First-principles data

| crystal | space group | case | method | result |
|---|---|---|---|---|
| intermetallic Pd₂Pt₈Zn | C2/m | - | DFT (r2SCAN) | magnetization M 0.00 μ_B/atom |
| Ca₂Pd₇ZnP₃ (calcium palladium zinc phosphide) | I4̄m2 | neutral Zn monovacancy (VZn), Zn-rich | DFT (r2SCAN) | defect formation enthalpy ΔHf 2.45 eV |
| intermetallic Fe₃CoAl₄ | P4/mmm | double counting: fixed, kelvin: 600, wavelength: 633 | r2SCAN+DMFT at 600 K with a fixed double counting | paramagnetic gap from the DMFT optics calculation 0.0 eV; DMFT reflectance at 633 nm 50 %; DMFT-calculated linear absorption coefficient for 633 nm light 56.2 per μm; DMFT optical spectral weight below 0.5 eV relative to band theory 58 %; DMFT-calculated solar-weighted absorptance of the optically smooth metal 47 %; DMFT luminous transmittance of a 10 nm thick metallic film 33 % |
| ZrNi₄P₂ (zirconium nickel phosphide) | P4₂/mnm | - | DFT (r2SCAN) | elongation of the Wulff shape 1; flatness of the equilibrium crystal habit 1.05; average surface energy γ_avg of the Wulff particle 1.92 J/m²; formation energy ΔEf for a 5 nm crystallite -0.664 eV atom⁻¹; Wadell sphericity of the Wulff polyhedron 0.95; {001} Wulff area fraction 4.2 % |
| Zr₃O₂ (zirconium oxide) | R3̄c | (101̄1) facet | DFT (r2SCAN) | work function Φ 2.91 eV |
| Na2CdTe2 | Ibam | - | r2SCAN+rVV10 | computed smallest direct band-gap energy Eg,dir 1.98 eV |
| Ag2Zn(SCN)4 | C2/c | - | r2SCAN+rVV10 | magnetization M 0.00 μ_B/atom |
| Sr₂Ca₂P₂O | I4/mmm | - | hybrid DFT (HSE06) | computed band gap Eg 1.86 eV |
| intermetallic TiMo₇ | P4/mmm | (2 1 1) facet | DFT (r2SCAN) | work function Φ 3.77 eV |
| Ag₃SbSe₄ | Pmn2₁ | - | hybrid DFT (HSE06) | computed smallest direct band-gap energy Eg,dir 0.68 eV; computed Eg^SOC 0.62 eV; theoretical density 5.64 g/cm3; signed distance to the hull of all other phases (positive above) -11 meV atom⁻¹ |
| Na₃ScBr₆ (sodium scandium bromide) | P3̄1c | - | r2SCAN+rVV10 | computed smallest direct band-gap energy Eg,dir 3.79 eV |
| intermetallic Ca₁₃Al₁₄ | C2/m | - | DFT (r2SCAN) | E_form -0.30 eV atom⁻¹ |
| MgFeGaO₄ (magnesium iron gallium oxide) | P4₁22 | neutral O monovacancy (VO), O-rich | r2SCAN+U | defect formation enthalpy ΔHf 5.22 eV |
| Mg₃MnTe₄ (magnesium manganese telluride) | P4̄m2 | - | DFT (r2SCAN) | bulk elastic modulus 38 GPa |
| Ag₂HgSnTe₃S | Cm | - | DFT (r2SCAN) | shear modulus 13 GPa; modulus of elasticity in tension 36 GPa |
| Mg₂In₂Te₅ (magnesium indium telluride) | C2 | - | r2SCAN+rVV10 | computed band gap Eg 1.68 eV |